{"compound": "Ca2Ga2Br", "space_group": "P63/mmc", "method": "hybrid DFT (HSE06)", "theoretical electronic band gap [eV]": 0.00}
{"compound": "BeHgGe2P4", "space_group": "I-4, #82", "method": "DFT (r2SCAN)", "density ρ [g/cm³]": 5.02, "decomposition energy ΔEd (compound minus competing phases) [meV atom⁻¹]": 39, "cohesive energy per atom [eV per atom]": 3.34}
{"compound": "B2 TiCo", "space_group": "Pm-3m", "system": "(111) surface", "method": "DFT (r2SCAN)", "E_surf [J/m2]": 2.71}
{"compound": "C15 TaV2", "method": "r2SCAN+rVV10", "magnetization M [μ_B/atom]": 0.00}
{"compound": "Y2Bi2O", "space_group": "C2/m, #12", "system": "(20-1) surface plane", "method": "r2SCAN+rVV10", "E_surf [J/m2]": 0.64}
{"compound": "Sc2SbS", "space_group": "P6_3/mmc, #194", "method": "DFT (r2SCAN)", "atomic volume [Å^3/atom]": 21.3}
{"compound": "CaBi", "space_group": "P6_3/mmc, #194", "method": "r2SCAN+rVV10", "density ρ [g/cm³]": 6.04, "decomposition energy ΔEd (compound minus competing phases) [meV atom⁻¹]": 1, "cohesive energy per atom [eV per atom]": 3.32, "density of states at the Fermi level [per eV per atom]": 0.25}
{"compound": "CsCl-type ScIr", "method": "DFT (r2SCAN)", "density ρ [g/cm³]": 11.89, "decomposition energy ΔEd (compound minus competing phases) [meV atom⁻¹]": -122, "cohesive energy per atom [eV per atom]": 6.68, "density of states at the Fermi level [per eV per atom]": 0.18}
{"compound": "tetragonal BaNi2As2", "space_group": "I4/mmm, #139", "method": "r2SCAN+rVV10", "K0 [GPa]": 74}
{"compound": "Ti2NbHg", "space_group": "P4/mmm, #123", "method": "DFT (r2SCAN)", "formation enthalpy [eV per atom]": -0.10}
{"compound": "Cu2Ga2Te3S", "space_group": "C2, #5", "method": "r2SCAN+rVV10", "density ρ [g/cm³]": 5.76, "decomposition energy ΔEd (compound minus competing phases) [meV atom⁻¹]": 29, "cohesive energy per atom [eV per atom]": 3.50}
{"compound": "KNaLaNbO5", "space_group": "P4/nmm, #129", "system": "(001) surface plane", "method": "DFT (r2SCAN)", "E_surf [J/m2]": 0.62}
{"compound": "Hg2Ge2AsP3", "space_group": "C2", "system": "(40-1) surface", "method": "DFT (r2SCAN)", "E_surf [J/m2]": 0.57}
{"compound": "Cu2CdGeTe3S", "space_group": "Cm", "method": "r2SCANh", "theoretical electronic band gap [eV]": 0.78}
{"compound": "Sr2Pd4Sn3", "space_group": "P-62m, #189", "method": "DFT (r2SCAN)", "formation enthalpy [eV per atom]": -0.69}
{"compound": "KRu4O8", "space_group": "I4/m, #87", "method": "DFT (r2SCAN)", "highest magnetic moment on any atom [μB]": 0.80, "Js [T]": 0.00, "abs((N_↑ − N_↓)/(N_↑ + N_↓)) at EF [%]": 0.00, "ferromagnetic stabilization energy relative to the lowest competing magnetic order [meV per magnetic atom]": -65}
{"compound": "Sc2GeI2", "space_group": "R-3m, #166", "system": "temperature: 900, bands: hse06, carriers: holes, doping: 19", "method": "strained cells' levels (r2SCAN, without spin-orbit coupling)", "hole deformation potential [eV]": 2.2}
{"compound": "Ca4In2N", "space_group": "I4_1/amd, #141", "method": "DFT (r2SCAN)", "density ρ [g/cm³]": 3.86, "decomposition energy ΔEd (compound minus competing phases) [meV atom⁻¹]": -36, "cohesive energy per atom [eV per atom]": 3.36, "density of states at the Fermi level [per eV per atom]": 0.27, "experiment": "Ca4In2N (tetragonal): density = 3.82 g/cm³ (X-ray density from lattice parameters)"}
{"compound": "ScPd6In8", "space_group": "R-3, #148", "method": "DFT (r2SCAN)", "density ρ [g/cm³]": 8.87, "decomposition energy ΔEd (compound minus competing phases) [meV atom⁻¹]": 5, "cohesive energy per atom [eV per atom]": 3.80, "density of states at the Fermi level [per eV per atom]": 0.27}
{"compound": "Sr4SnN4", "space_group": "P-1, #2", "method": "r2SCAN, at 300 K with vibrations", "equilibrium volume at 300 K (r2SCAN + phonons) [Å^3/atom]": 19.56}
{"compound": "beta-W", "system": "(110) surface plane", "method": "DFT (r2SCAN)", "E_surf [J/m2]": 3.79, "experiment": "W (Im-3m): mean surface energy = 2.9 J/m²"}
{"compound": "ZnBe3Te4", "space_group": "P-43m", "method": "Boltzmann equation in r2SCAN+rVV10", "lattice thermal conductivity anisotropy ratio κ_max/κ_min at 300 K (BTE, r2SCAN)": 1.00, "κ_lat along the lowest-conductivity axis (T = 300 K, BTE, r²SCAN) [W m⁻¹ K⁻¹]": 26.14, "mean fractional phonon linewidth ⟨Γ/ω⟩ at T = 300 K from vdW-corrected r²SCAN [%]": 0.4, "mean κ_lat at T = 300 K obtained by solving the phonon Boltzmann equation with r2SCAN force constants [W m⁻¹ K⁻¹]": 26.14}
{"compound": "Y4Mg3Zn", "space_group": "P4/mmm, #123", "system": "(104) surface plane", "method": "DFT (r2SCAN)", "electron work function [eV]": 3.60}
{"compound": "Cd4OS3", "space_group": "Pmn21", "method": "DFT (r2SCAN)", "modulus of rigidity [GPa]": 17, "Young's modulus of elasticity [GPa]": 46}
{"compound": "In3PTe3", "space_group": "Cc, #9", "method": "DFT (r2SCAN)", "modulus of rigidity [GPa]": 19, "Young's modulus of elasticity [GPa]": 48}
{"compound": "monoclinic InNbO4", "method": "r2SCAN with the gap of HSE06, with independent particles", "largest principal value of the long-wavelength refractive index n∞": 2.17, "single-oscillator energy E0 [eV]": 8.4}
{"compound": "Sn2Te3", "space_group": "Pnma", "system": "(001) surface", "method": "DFT (r2SCAN)", "E_surf [J/m2]": 0.08}
{"compound": "Rb2CdSnS4", "space_group": "I-42m, #121", "method": "r2SCAN, on the structure from HSEsol, of the electrons alone, at long wavelengths", "index of refraction computed with r²SCAN": 2.091, "birefringence Δn (r2SCAN)": 0.257}
{"compound": "MgCdBe2Se4", "space_group": "I-42m", "method": "r2SCAN+rVV10", "lattice thermal conductivity along the a axis at 300 K from the Boltzmann transport equation with r2SCAN [W m⁻¹ K⁻¹]": 10.09, "phonon thermal conductivity along b at 300 K from r²SCAN Boltzmann transport calculations [W m⁻¹ K⁻¹]": 10.09, "c-axis phonon thermal conductivity κph at T = 300 K (Boltzmann transport equation, r²SCAN meta-GGA) [W m⁻¹ K⁻¹]": 7.30, "thermal-conductivity-weighted median phonon mean free path at 300 K from r2SCAN BTE calculations [nm]": 135.7, "average LTC at 300 K excluding isotope scattering, from r2SCAN Boltzmann transport calculations [W m⁻¹ K⁻¹]": 9.58, "τ_4ph⁻¹/τ_tot⁻¹ for heat-carrying modes (r2SCAN-BTE, T = 300 K) [%]": 9.0}
{"compound": "Ag2BiCuSe4", "space_group": "I-4", "method": "DFT (r2SCAN)", "ωp,mid/ωp,max (principal values)": 1, "total solar absorptance of a smooth, flat surface [%]": 68, "light transmittance τv of a layer of thickness 10 nm under daylight illumination [%]": 69, "−ε1/ε2 at 633 nm": 0.00, "power reflection coefficient at 633 nm [%]": 22, "difference in %R between polarizations (λ = 633 nm) [points]": 1}
{"compound": "Sc2Pt4Al3", "space_group": "Cmce, #64", "method": "DFT (r2SCAN)", "magnetization M [μ_B/atom]": 0.00}
{"compound": "ZnBe3Se4", "space_group": "P-43m, #215", "system": "(110) surface plane", "method": "DFT (r2SCAN)", "E_surf [J/m2]": 0.50}